Nb2Cr3Al in R-3m, neutral Al-on-Nb antisite, 24-atom cell; DFT-r2SCAN; density of states within about 0.4 eV of the Fermi level 0.713 states/eV per atom
Co2PtNi9 in P4/mmm, Cu_Ni center (site 1 of 4), with 11.1% copper; DFT-PBEsol; lattice constant a 3.525 Å; lattice constant c 10.53 Å; mean distance from the doped site to its 12 nearest neighbours 2.482 Å; change in volume per atom 0.718 %
CuSiO3 in P21/m, Ni substituting for Cu, 1 in 6; PBEsol+DMFT (remark: not the ground state); largest lasting moment of a d shell in the paramagnet 1.836 μB; largest instantaneous moment of a d shell 1.878 μB
Ta2VFe3 in P6_3/mmc, (10-10)-oriented surface, 8.4 Å thin film; DFT-PBEsol; mean distance to the nearest neighbour 2.442 Å; distance between the film's outermost nuclei 7.091 Å; shortest distance between two atoms 2.200 Å
ordered PtSe1.8Te0.2 in P3m1, neutral V_Se center (site 6 of 9), 60 atoms per supercell; MS-B86bl; density of states within about 0.4 eV of the Fermi level 0.254 states/eV per atom
CaBSi in P-6m2, (11-20)-oriented surface, 10.6 Å thin film; HISS; work function 3.58 eV
SrLaTeSe in R3m, (11-20) surface, 11.0 Å film; DFT-PBEsol; work function 2.49 eV
TiRh4Al5 in P4/mmm; DFT-r2SCAN; lattice constant a 2.957 Å; lattice constant c 15.78 Å; density 7.153 g/cm³; mean distance to the nearest neighbour 2.593 Å; shortest distance between two atoms 2.561 Å
Sr4CaBi2O2 in P4/mmm; DFT (LDA) (remark: doubtful: it includes the strain energy of another functional's geometry); energy of mixing from Sr5Bi2O2 and Ca5Bi2O2 in the P4/mmm structure -13.24 meV/atom
ζ-Cu10Sn3 in P6_3/m; r²SCAN+SOC (remark: doubtful: it includes the strain energy of another functional's geometry); formation energy 0.03 eV per atom
NbGaF6 in P-1; B3LYP; calculated band gap 4.34 eV
Y4SiPSe2 in P2/m; revTPSS (remark: doubtful: it includes the strain energy of another functional's geometry); formation energy -1.70 eV per atom
La5As4Bi in I4/mmm; PET-OMat-S (machine-learned potential); formation energy -1.42 eV per atom
HfFeB4 in Cmmm, neutral Fe_B center (site 1 of 3), 24 atoms per supercell; DFT-HSE06; density of states within about 0.4 eV of the Fermi level 0.201 states/eV per atom
Li4SrAs2 in R-3m, S_As center, 1-in-14 replacement; DFT-r2SCAN; substitution energy -0.51 eV
TiPt2Al in P4/mmm, under -1% of biaxial strain in the (001) plane; HISS; density of states within about 0.4 eV of the Fermi level 0.356 states/eV per atom
HfSn3S6Se2 in Pm, neutral V_Sn center (next to 2 S and 4 Se), 24-atom cell, μi = μi(pure element); rVV10 (remark: doubtful); formation energy 3.11 eV
Cd6Se5Te in P31m; PET-OMAD-S (machine-learned potential); volume 29.1 Å³ per atom
NdCrO4 in I41/amd, (110) surface, 5.1 Å film; PBEsol+SOC; calculated band gap 0.00 eV
alpha-V2O5 in Pmmn, (100)-oriented surface, 3.5 Å thin film; r²SCAN+D3(BJ)-ATM; ionization potential 7.92 eV
Ag5Cu3 in I4mm, (100) surface, 3.9 Å film; WC; work function 4.47 eV
Ca3Pt4Si2 in C2/m, As substituting for Si, 1 in 6; DFT-r2SCAN; substitution energy 0.08 eV
Hf5TaFe4 in P4/mmm, (101) surface, 9.2 Å film; SOGGA; calculated band gap 0.00 eV
cubic Laves phase ScNi2, Hf_Sc center, 1-in-8 replacement; MACE-MPA-0 (machine-learned potential); substitution energy 0.03 eV